## Mo(110)-(2×1)-O (θ = 1/2, 3-fold hollow sites), O atom (in CH3O3S; bonded to S, and to Mo of the surface) of reacted MeSO3H (split into CH3O3S (on Mo) and H (on O)), adsorbate coverage of 0.89 per nm²
PBEsol ΔSCF on r²SCAN+rVV10 geometries results
remark: not checked against measurements; other products may be lower
core-level O 1s binding-energy shift (relative to O bonded to S in gaseous MeSO3H, after adding the adsorbate-free surface's work function): -0.84 eV

## amorphous In-Ga-Zn oxide (In:Ga:Zn = 5:1:6), O atom (of a hydroxyl; neighbours Zn at 1.94 Å (which has 4 O), Zn at 2.22 Å (5 O), In at 2.26 Å (6 O); H at 0.991 Å; 0.99 Å from the defect) at interstitial H (charge +1; as a hydroxyl; nearest metals Zn at 2.2 Å, Zn at 2.3 Å, Zn at 2.4 Å, In at 2.8 Å and In at 2.9 Å)
r²SCAN ΔSCF results
remark: a learned potential made the glass; without the cell's charged background, about 0.2 eV higher per unit of positive charge
core-level O 1s binding-energy shift (relative to its element's mean in the defect-free film): 1.33 eV

## amorphous multicomponent oxide with In, Ga and Zn cations in a mole ratio of 4:1:1, O atom (neighbours Ga at 1.88 Å (which has 4 O), In at 2.10 Å (5 O), In at 2.11 Å (4 O); 2.62 Å from the defect) at an O vacancy (charge 0; the missing O was bonded to 4 In; nearest metals In at 1.7 Å, In at 1.9 Å, In at 2.4 Å, In at 2.7 Å and In at 3.5 Å)
LAK ΔSCF on r²SCAN geometries results
remark: not checked against measurements; a learned potential made the glass
core-level O 1s binding-energy shift (relative to its element's mean in the defect-free film): 0.46 eV

## amorphous multicomponent oxide with In, Ga and Zn cations in a mole ratio of 2:1:1, O atom (of a hydroxyl; neighbours Ga at 1.95 Å (which has 4 O), Zn at 2.08 Å (4 O), Zn at 2.10 Å (5 O); H at 0.992 Å; 0.99 Å from the defect) at interstitial H (charge -1; as a hydroxyl; nearest metals Ga at 2.3 Å, Ga at 2.4 Å, Zn at 2.6 Å, Zn at 2.6 Å and Zn at 2.6 Å)
r²SCAN ΔSCF results
remark: a learned potential made the glass; it may ionize in a larger cell; metals trap two of the electrons, and in HSE06 such forms are almost never as stable as charge +1; without the cell's charged background, about 0.2 eV higher per unit of positive charge
core-level O 1s binding-energy shift (relative to its element's mean in the defect-free film): 1.56 eV

## low-cristobalite SiO2 (101) facet terminated by single silanols at 4.9/nm², O atom (in a molecule with no bond to the surface; bonded to C and Hf; accepting an H bond from O) of intact adsorbed Hf(MeCp)2Me(OMe), adsorbate coverage of 0.61 per nm²
r²SCAN ΔSCF on r²SCAN+rVV10 geometries results
remark: not checked against measurements
core-level O 1s binding-energy shift (relative to O bonded to C and Hf in gaseous Hf(MeCp)2Me(OMe)): 0.38 eV
initial-state part of the O 1s shift (relative to O bonded to C and Hf in gaseous Hf(MeCp)2Me(OMe)): 0.95 eV
final-state (screening) part of the O 1s shift (relative to O bonded to C and Hf in gaseous Hf(MeCp)2Me(OMe)): -0.57 eV

## bare h-La2O3(0001), surface O atom (bonded to H and 3 La; donating an H bond to O; 0.4 Å above the adsorbate-free surface's top heavy atom) beside reacted MeOH (split into CH3O (on La) and H (on La and O)), adsorbate coverage of 0.83 per nm²
PBEsol ΔSCF on r²SCAN+rVV10 geometries results
remark: its lab check passed, but had no case like this; the substrate's O line converged slowly; other products may be lower; a little less sure, as it converged slowly
core-level O 1s binding-energy shift (relative to the substrate's own line): 1.94 eV

## amorphous multicomponent oxide with In, Ga and Zn cations in a mole ratio of 4:2:3, O atom (of a hydroxyl; neighbours In at 2.26 Å (which has 5 O), In at 2.27 Å (6 O), In at 2.31 Å (4 O); H at 0.997 Å; 1.0 Å from the defect) at an O vacancy holding two H (charge +2; as one H on metal and a hydroxyl; the missing O was bonded to 3 In; nearest metals In at 2.0 Å, In at 2.2 Å, In at 2.2 Å, Ga at 3.0 Å and Zn at 3.1 Å)
HSE06 ΔSCF on r²SCAN geometries results
remark: a learned potential made the glass; without the cell's charged background, about 0.2 eV higher per unit of positive charge
core-level O 1s binding-energy shift (relative to its element's mean in the defect-free film): 1.42 eV

## β-Ga2O3, Sc(Ga) center, charge 0, on the Ga site with 6 O at 1.94 to 2.07 Å, atom: O with 3 Ga at 1.86 to 2.07 Å and 1 Sc at 2.13 Å, 2.1 Å from the defect
PBEsol ΔSCF on r²SCAN geometries results
remark: such values missed their lab check
core-level O 1s binding-energy shift (relative to the same site in the perfect crystal): -0.19 eV
core-level O 1s binding-energy shift (relative to the mean over O's sites in the perfect crystal): -0.08 eV

## SiO2 on relaxed Si0.25Ge0.75(001), O atom (bonded to 2 Si at 1.61 Å with an angle of 131°; 5.0 Å into the amorphous SiO2 from the interface) in a stack
HSE06 ΔSCF results
remark: atoms' shifts narrowly missed their lab check; one small model of the interface; the alloy is an ordered stand-in
core-level O 1s binding-energy shift (relative to the mean line inside the amorphous SiO2): -0.04 eV

## orthorhombic Hf0.5Zr0.5O2(100) on amorphous SiO2, O atom (bonded to 1 H at 0.97 Å, 2 Hf at 2.21 to 2.26 Å and 1 Zr at 2.39 Å; bonded to the added H; 3.2 Å into the orthorhombic Hf0.5Zr0.5O2 from the interface) at interstitial H (charge +1; 4.0 Å into the orthorhombic Hf0.5Zr0.5O2 from the interface) in a stack
r²SCAN ΔSCF on HSE06 geometries results
remark: atoms' shifts narrowly missed their lab check; one small model of the interface; the alloy is an ordered stand-in
core-level O 1s binding-energy shift (relative to the mean line inside the orthorhombic Hf0.5Zr0.5O2 without the defect): 2.22 eV

## In-Zn-O in the amorphous phase (In:Zn at. ratio 1:3), O atom (neighbours Zn at 1.95 Å (which has 4 O), Zn at 2.12 Å (4 O), In at 2.13 Å (5 O), In at 2.15 Å (5 O)), defect-free, melt-quenched sample 3
r²SCAN ΔSCF results
remark: not checked against measurements; a learned potential made the glass
core-level O 1s binding-energy shift (relative to its element's mean in the defect-free film): -0.04 eV

## amorphous multicomponent oxide with In, Ga and Zn cations in a mole ratio of 3:2:1, O atom (neighbours In at 2.06 Å (which has 6 O), In at 2.12 Å (5 O), In at 2.13 Å (6 O), In at 2.18 Å (6 O)), defect-free, melt-quenched sample 1
LAK ΔSCF on r²SCAN geometries results
remark: not checked against measurements; a learned potential made the glass
core-level O 1s binding-energy shift (relative to its element's mean in the defect-free film): -0.40 eV

## cubic In2O3, (O(i) + Zr(In)) complex, charge +1, on the In site with 6 O at 2.13 to 2.23 Å, atom: O with 1 O at 1.48 Å, 1 Zr at 2.09 Å and 1 In at 2.13 Å, part of the defect
r²SCAN ΔSCF results
remark: such values missed their lab check
core-level O 1s binding-energy shift (relative to the perfect crystal): 2.62 eV
initial-state part of the O 1s shift (relative to the perfect crystal): 2.18 eV
final-state (screening) part of the O 1s shift (relative to the perfect crystal): 0.44 eV

## amorphous multicomponent oxide with In, Ga and Zn cations in a mole ratio of 3:1:1, hydroxyl's O at an O vacancy holding two H (charge +2)
LAK ΔSCF on r²SCAN geometries results
remark: a learned potential made the glass; without the cell's charged background, about 0.2 eV higher per unit of positive charge
core-level O 1s binding-energy shift (relative to its element's mean in the defect-free film, mean over 4 sites): 1.58 eV
core-level O 1s binding-energy shift (relative to its element's mean in the defect-free film, lowest of 4 sites): 0.67 eV
core-level O 1s binding-energy shift (relative to its element's mean in the defect-free film, highest of 4 sites): 2.15 eV

## In-Zn-O in the amorphous phase (In:Zn at. ratio 2:1), O atom (neighbours Zn at 1.88 Å (which has 4 O), In at 2.07 Å (5 O), In at 2.13 Å (5 O); 2.49 Å from the defect) at interstitial H (charge -1; as H on metal; nearest metals Zn at 1.6 Å, In at 2.1 Å, In at 3.1 Å, In at 3.6 Å and Zn at 3.6 Å)
r²SCAN ΔSCF results
remark: not checked against measurements; a learned potential made the glass; usually not the lowest form at this charge; without the cell's charged background, about 0.2 eV higher per unit of positive charge
core-level O 1s binding-energy shift (relative to its element's mean in the defect-free film): -0.36 eV

## amorphous HfO2 between TiN(001) electrodes with 5.2 more O per nm², O atom (bonded to 1 Ti at 1.89 Å and 2 Hf at 2.06 to 2.26 Å; 1.9 Å into the amorphous HfO2 from the electrode's outer plane) in a stack
PBEsol ΔSCF on r²SCAN geometries results
remark: atoms' shifts narrowly missed their lab check; one small model of the interface; the stack has a lower, rebuilt form; the shift's zero is unsure by a few tenths of an eV
core-level O 1s binding-energy shift (relative to the mean line 3 to 5.5 Å from the metal in the amorphous HfO2): 0.00 eV
initial-state part of the O 1s shift (relative to the mean line 3 to 5.5 Å from the metal in the amorphous HfO2): 0.51 eV
final-state (screening) part of the O 1s shift (relative to the mean line 3 to 5.5 Å from the metal in the amorphous HfO2): -0.51 eV

## amorphous Ga-Zn oxide (Ga:Zn = 2:1), O atom (of a hydroxyl; neighbours Zn at 1.95 Å (which has 4 O), Zn at 2.04 Å (2 O), Zn at 2.08 Å (5 O); H at 0.995 Å; 0.99 Å from the defect) at interstitial H (charge -1; as a hydroxyl; nearest metals Zn at 2.4 Å, Zn at 2.5 Å, Zn at 2.6 Å, Zn at 2.8 Å and Ga at 2.8 Å)
HSE06 ΔSCF on r²SCAN geometries results
remark: a learned potential made the glass; metals trap two of the electrons, and in HSE06 such forms are almost never as stable as charge +1; includes a lasting rearrangement of the glass; without the cell's charged background, about 0.2 eV higher per unit of positive charge
core-level O 1s binding-energy shift (relative to its element's mean in the defect-free film): 0.65 eV

## amorphous Al2O3 on amorphous InGaZnO4, O atom (bonded to 1 Al at 1.80 Å, 1 Ga at 1.83 Å and 1 In at 2.14 Å; 2.6 Å from the defect's centre; 0.4 Å into the amorphous Al2O3 from the interface) at an O vacancy with added F (charge +1; 2.3 Å into the amorphous Al2O3 from the interface) in a stack
PBEsol ΔSCF on HSE06 geometries results
remark: atoms' shifts narrowly missed their lab check; one small model of the interface
core-level O 1s binding-energy shift (relative to the same atom without the defect): 0.41 eV
initial-state part of the O 1s shift (relative to the same atom without the defect): 0.45 eV
final-state (screening) part of the O 1s shift (relative to the same atom without the defect): -0.04 eV

## hydroxylated anatase TiO2(001), with 4.7 terminal OH per nm², O atom (bonded to H and C, and to Ti of the surface) of intact adsorbed iPrOH, coverage 0.78 per nm²
PBEsol ΔSCF on r²SCAN+rVV10 geometries results
remark: not checked against measurements; the real surface's full reconstruction is left out
core-level O 1s binding-energy shift (relative to O bonded to H and C in gaseous iPrOH): 0.23 eV

## a-HfO2 on monolayer WSe2, O atom (bonded to 3 Hf at 2.08 to 2.13 Å; 1.5 Å into the amorphous HfO2 from the interface) in a stack
PBEsol ΔSCF on HSE06+D3(BJ) geometries results
remark: atoms' shifts narrowly missed their lab check; one small model of the interface
core-level O 1s binding-energy shift (relative to the mean line inside the amorphous HfO2): -0.13 eV
initial-state part of the O 1s shift (relative to the mean line inside the amorphous HfO2): -0.06 eV
final-state (screening) part of the O 1s shift (relative to the mean line inside the amorphous HfO2): -0.07 eV

## amorphous multicomponent oxide with In, Ga and Zn cations in a mole ratio of 3:1:2, O atom (neighbours Zn at 1.89 Å (which has 4 O), Zn at 1.99 Å (5 O), In at 2.15 Å (5 O), In at 2.39 Å (4 O); 3.57 Å from the defect) at an O vacancy (charge 0; the missing O was bonded to 2 In and 1 Ga; nearest metals In at 1.7 Å, In at 1.9 Å, Ga at 2.3 Å, In at 3.3 Å and In at 3.7 Å)
HSE06 ΔSCF on r²SCAN geometries results
remark: not checked against measurements; a learned potential made the glass; it may ionize in a larger cell
core-level O 1s binding-energy shift (relative to its element's mean in the defect-free film): -0.52 eV

## Al2O3-covered Al0.25Ga0.75N(0001), O atom (bonded to 2 Al at 1.71 to 1.73 Å with an angle of 140°; 1.5 Å into the amorphous Al2O3 from the interface at the N face (000-1) of Al0.25Ga0.75N) in a stack
HSE06 ΔSCF results
remark: atoms' shifts narrowly missed their lab check; one small model of the interface; the glass has partly ordered
core-level O 1s binding-energy shift (relative to the mean line inside the amorphous Al2O3): -1.32 eV

## amorphous multicomponent oxide with In, Ga and Zn cations in a mole ratio of 2:1:3, O atom (neighbours Zn at 1.94 Å (which has 4 O), Zn at 2.02 Å (4 O), In at 2.05 Å (5 O); 2.37 Å from the defect) at interstitial H (charge -1; as H on metal; nearest metals Zn at 1.6 Å, Zn at 1.9 Å, Zn at 2.1 Å, Zn at 2.3 Å and Zn at 3.0 Å)
r²SCAN ΔSCF results
remark: not checked against measurements; a learned potential made the glass; usually not the lowest form at this charge; without the cell's charged background, about 0.2 eV higher per unit of positive charge
core-level O 1s binding-energy shift (relative to its element's mean in the defect-free film): -0.55 eV

## amorphous HfO2 film on amorphous SiO2, O atom (bonded to 1 Si at 1.63 Å and 2 Hf at 2.13 to 2.20 Å; 4.6 Å from the defect's centre; 1.0 Å into the amorphous HfO2 from the interface) at an O vacancy (charge -1; spin moment 1 μB; 3.1 Å into the amorphous SiO2 from the interface) in a stack
HSE06 ΔSCF results
remark: atoms' shifts narrowly missed their lab check; one small model of the interface; the mean of any spin-split line
core-level O 1s binding-energy shift (relative to the mean line inside the amorphous HfO2 without the defect): 0.57 eV

## low-density a-InGaZnO4 (ρ = 5.24 g/cm³), O atom (neighbours Ga at 1.75 Å (which has 3 O), Zn at 1.98 Å (5 O), Zn at 2.01 Å (4 O); 3.06 Å from the defect) at an O vacancy (charge +2; the missing O was bonded to 2 Ga and 1 Zn; nearest metals Ga at 2.3 Å, Ga at 2.8 Å, Zn at 3.4 Å and In at 4.0 Å)
HSE06 ΔSCF on r²SCAN geometries results
remark: not checked against measurements; a learned potential made the glass; without the cell's charged background, about 0.2 eV higher per unit of positive charge
core-level O 1s binding-energy shift (relative to its element's mean in the defect-free film): 0.09 eV

## TaN(001)/a-HfO2/TaN(001) MIM structure with 4.8 added oxygen atoms per nm², O atom (bonded to 4 Hf at 2.06 to 2.56 Å; 3.8 Å into the amorphous HfO2 from the electrode's outer plane) in a stack
LAK ΔSCF on r²SCAN geometries results
remark: atoms' shifts narrowly missed their lab check; one small model of the interface; the stack has a lower, rebuilt form; the shift's zero is unsure by a few tenths of an eV
core-level O 1s binding-energy shift (relative to the mean line 3 to 5.5 Å from the metal in the amorphous HfO2): 0.33 eV

## monoclinic HfO2(001) between Ti3AlC(001) electrodes, O atom (bonded to 1 Al at 1.90 Å, 2 Hf at 2.05 to 2.17 Å and 1 Ti at 2.33 Å; 1.6 Å into the monoclinic HfO2(001) from the electrode's outer plane) in a stack
LAK ΔSCF on r²SCAN geometries results
remark: atoms' shifts narrowly missed their lab check; one small model of the interface; the stack's own moments are left out; the shift's zero is unsure by a few tenths of an eV
core-level O 1s binding-energy shift (relative to the mean line 3 to 5.5 Å from the metal in the monoclinic HfO2(001)): -0.22 eV

## dimerized (100) surface of Si0.5Ge0.5 with (2×1) periodicity and one hydrogen atom adsorbed on each dimer atom, O atom (in CH3O2; bonded to H and C) of reacted HCOOH (turned into CH3O2 (with H from the slab, on Si)), adsorbate coverage of 0.82 per nm²
HSE06 ΔSCF on r²SCAN+rVV10 geometries results
remark: not checked against measurements; one random arrangement of the alloy; other products may be lower
core-level O 1s binding-energy shift (relative to O bonded to H and C in gaseous HCOOH): -3.32 eV

## baddeleyite (ZrO2), Ca(Zr) center, charge -2, atom: O with 2 Zr at 1.97 to 2.06 Å and 1 Ca at 2.22 Å, 2.2 Å from the defect
r²SCAN ΔSCF results
remark: such values missed their lab check
core-level O 1s binding-energy shift (relative to the same site in the perfect crystal): -0.87 eV
core-level O 1s binding-energy shift (relative to the mean over O's sites in the perfect crystal): -1.09 eV
initial-state part of the O 1s shift (relative to the same site in the perfect crystal): -0.91 eV
final-state (screening) part of the O 1s shift (relative to the same site in the perfect crystal): 0.04 eV

## HfO2 on SiO2/Si(001), O atom (bonded to 2 Si at 1.63 to 1.64 Å with an angle of 136°; 2.5 Å from the defect's centre; 0.6 Å into the amorphous SiO2 from the Si/SiO2 interface at the channel's upper face) at interstitial H (charge +1; 1.3 Å into the amorphous SiO2 from the Si/SiO2 interface at the channel's upper face) in a stack
r²SCAN ΔSCF on HSE06 geometries results
remark: atoms' shifts narrowly missed their lab check; one small model of the interface; not converged with the cell's size
core-level O 1s binding-energy shift (relative to the mean line inside the amorphous SiO2 on the channel's upper face without the defect): -0.50 eV

## amorphous In-Ga-Zn oxide (In:Ga:Zn = 1:3:2), O atom (neighbours Ga at 1.82 Å (which has 4 O), Ga at 1.87 Å (4 O), In at 2.15 Å (5 O)), defect-free, quenched sample 7
r²SCAN ΔSCF results
remark: not checked against measurements; a learned potential made the glass
core-level O 1s binding-energy shift (relative to its element's mean in the defect-free film): 0.13 eV

## zincite (ZnO), (Va(Zn) + Al(Zn)) complex, charge -1, atom: O with 1 Al at 1.73 Å and 2 Zn at 1.93 to 1.94 Å, 1.7 Å from the defect
PBEsol ΔSCF on r²SCAN geometries results
remark: such values missed their lab check
core-level O 1s binding-energy shift (relative to the perfect crystal): -0.64 eV